First-principles data

With r²SCAN, we obtain for Ca2PtZn [P21/m] (remark: metallic, and in good metals electrons carry most of the heat) a bulk modulus divided by modulus of rigidity of 2.24, a longitudinal wave speed c_L of 3.67 km s⁻¹, a transverse sound velocity of 1.94 km s⁻¹, an average speed of sound of 2.17 km s⁻¹, a characteristic Debye temperature Θ of 223 K and a minimum phonon thermal conductivity of 0.50 W/m·K. Calculations on NiAgZn2 [R-3m] with r²SCAN yield a Ni 3d electron count per atom (filled states) of 9.0, a barycentre of the filled part of the Ni 3d band referenced to the Fermi energy of -1.55 eV, an Ag 4d electron count per atom (filled states) of 9.9, a barycentre of the filled part of the Ag 4d band referenced to the Fermi energy of -5.37 eV, a Zn 3d electron count per atom (filled states) of 10 and a barycentre of the filled part of the Zn 3d band referenced to the Fermi energy of -7.60 eV. Calculations on Cs2HgPu3O12 [C2/m] with r²SCAN yield a formation energy from the elements of -2.2 eV atom⁻¹. With r²SCAN, we obtain for TlCu5V3O13 [P-1] an energy above the convex hull of 12 meV atom⁻¹, an energy of cohesion of 4.92 eV atom⁻¹, a ρ of 5.51 g/cc and a formation energy with SOC of -1.614 eV atom⁻¹. Calculations on EuSbO2I [Cmcm] with r²SCAN yield a Sb–O nearest-neighbor distance of 2.11 Å, a Eu–O nearest-neighbor distance of 2.52 Å and a Eu–I nearest-neighbor distance of 3.40 Å. Calculations on NiAs2O6 [P-31m] with r2SCAN+U yield a Ni 3d electron count per atom (filled states) of 8.2, a nickel 3d band centre (filled states only, valence band top at zero) of -2.39 eV, an As 4s electron count per atom (filled states) of 0.7, an arsenic 4s band centre (filled states only, valence band top at zero) of -9.81 eV, an As 4p electron count per atom (filled states) of 1.2 and an arsenic 4p band centre (filled states only, valence band top at zero) of -5.71 eV. With r²SCAN, we obtain for K3CmF8 [I4/mmm] an effective mass of electrons in the (001) plane of 16 m₀ and an electron effective mass along c of 23 m₀. Calculations on SrGe2As2 [P42mc] with r2SCAN+rVV10 yield an energy above the convex hull of 28 meV atom⁻¹, an energy of cohesion of 3.80 eV atom⁻¹ and a ρ of 5.08 g/cc. Calculations on Ca2Rh2Ge [Fdd2] with r²SCAN yield a stiffness matrix element C11 of 113 GPa, a stiffness matrix element C12 of 65.4 GPa, a stiffness matrix element C13 of 51.0 GPa, a stiffness matrix element C22 of 108 GPa, a stiffness matrix element C23 of 52.8 GPa and a stiffness matrix element C33 of 99.7 GPa. Calculations on Nb3Rh3Pd2 [Immm] with r²SCAN yield a Nb–Rh nearest-neighbor distance of 2.74 Å and a first-neighbor distance r(Pd–Pd) of 2.74 Å. Calculations on C18H18Cl2F4N2Pd [P-1] with HSE06 yield a calculated E_g^dir of 3.91 eV and a calculated SOC-corrected band gap of 3.83 eV. Calculations on Au6ZnGa2 [C2/m] with r²SCAN yield a L* of 90, a CIELAB red-green coordinate a* of 0.00, a CIELAB yellow-blue coordinate b* of 6 and a CIE 1976 a,b chroma of 6. With r2SCAN+SOC, we obtain for FeRuRhSn [F-43m] a Fe orbital moment for magnetization along the a axis of 0.052 μ_B, a Ru orbital moment for magnetization along the a axis of 0.012 μ_B and a Rh orbital moment for magnetization along the a axis of 0.025 μ_B. Calculations on RbTlFe2Br8 [P-1] with r2SCAN+U+rVV10 yield a formation energy from the elements of -0.9 eV atom⁻¹. Calculations on CdZn3S4 [P-43m] with r²SCAN yield a m_e* (DOS) of 0.19 m₀, an effective density of states at the conduction band edge at 300 K of 2.1e+18 per cm³, a gap to the next-higher conduction band of 1.42 eV, a hole effective mass of 0.87 m₀, a m*_DOS,h of 2.5 m₀ and a valence-band effective DOS at 300 K of 1e+20 per cm³. Calculations on Zr6PdGa [Pm-3] with r²SCAN yield a Zr 4d electron count per atom (filled states) of 3.1, a barycentre of the filled part of the Zr 4d band referenced to the Fermi energy of -1.33 eV, a Pd 4d electron count per atom (filled states) of 9.1, a barycentre of the filled part of the Pd 4d band referenced to the Fermi energy of -3.38 eV, a Ga 4s electron count per atom (filled states) of 1.2 and a barycentre of the filled part of the Ga 4s band referenced to the Fermi energy of -6.66 eV.